DFT results

With rev-vdW-DF2, we obtain for the reaction Ir(cod)(Cp)* → Ir(cyclo[CCH2CH2CHCHCH2CH2CH])(Cp)* + H* on Ir(211) precovered with 7.7 O per nm² (1.82 nm² cell, cod: 1,5-cyclooctadiene) (remark: the barrier may be too high, as the path starts above the reactants' lowest state; the barrier may be too low, as DFT didn't follow the whole path; DFT didn't follow the whole path) a C-H distance in the transition state (breaking bond) of 1.51 Å, a magnitude of the transition state's imaginary frequency (rigid slab) of 492 cm-1, a net Bader charge on the adsorbate in the transition state of 0.68 e and a zero-point correction to the forward barrier of -0.10 eV.

With rev-vdW-DF2, we obtain for (CH3)2NNH2* dissociation to CH3N(CH2)NH2* + H* on CH2CHCH2/Rh(111) with 3.0 CH2CHCH2 species/nm² (1.01 nm² cell) (remark: the barrier may be too high, as the path starts above the reactants' lowest state; the layer rearranges into a higher form than its reference, and a lower one may exist) a C-H distance in the transition state (breaking bond) of 1.53 Å, a magnitude of the transition state's imaginary frequency (rigid slab) of 935 cm-1, a net Bader charge on the adsorbate in the transition state of 0.17 e and a zero-point correction to the forward barrier of -0.19 eV.

Calculations on the reaction Pt(MeCp)(CH3)3* → Pt(cyclo[C(CH2)CHCHCHCH])(CH3)3* + H* on Pt(111) with rev-vdW-DF2 yield a C-H distance in the transition state (breaking bond) of 1.68 Å, a magnitude of the transition state's imaginary frequency (rigid slab) of 419 cm-1, a net Bader charge on the adsorbate in the transition state of 0.44 e and a zero-point correction to the forward barrier of -0.15 eV.